Computed values

1. Ag3Zn (P63/mmc), (20-21) facet: DFT-r2SCAN workfunction 4.35 eV
2. Pd3Pt3SiSb2 (P-62m): DFT-r2SCAN ρ 12.95 g/cc, cohesion energy 4.83 eV per atom, DOS(E_F) 0.456 per eV per atom
3. Zn15Hf16SnO48 (R3): DFT-HSE06 E_f -2.70 eV per atom
4. K2LiTi4Si8O24 (P-1): DFT-r2SCAN net magnetization 0.00 μB per atom